Q: What does MGGAC give for triclinic Sc2Si4O11 (space group P-1, No. 2)?
A: The electron band mass is 1.75 m₀.

Task: estimate the GLLB-SC result for monoclinic CsLiTeBr4Cl2 (space group C2, No. 5).
Answer: electron band mass 2.25 m₀

Task: estimate the DFT (r2SCAN) result for Cs2PdS2 (space group Immm) (on the lattice of Cs2PdSe2).
Answer: electron band mass 1.30 m₀

Task: estimate the DFT-PBEsol result for tetragonal Rb2TlCl5 (space group I4mm, No. 107).
Answer: electron band mass 0.55 m₀